DFT results

V7Pt (space group Im-3m); HSE12s; density of states within about 0.4 eV of the Fermi level: 0.801 states/eV per atom
Zr2TiCN2 (space group P3m1); DFT-r2SCAN; density of states within about 0.4 eV of the Fermi level: 0.321 states/eV per atom
MoNi7 (space group Fm-3m), Ni_Mo (q = 0) center, 32 atoms/cell; r2SCAN+rVV10; density of states within about 0.4 eV of the Fermi level: 1.152 states/eV per atom; spin polarisation near the Fermi level: -52.26 %; net spin moment of the cell: 12.53 μB; largest spin moment on one atom: 0.947 μB
Ti5Nb3C2N6 (space group Pm), Sb_Nb center (next to 1 C and 5 N), 1 out of 6; HSE12s; density of states within about 0.4 eV of the Fermi level: 0.309 states/eV per atom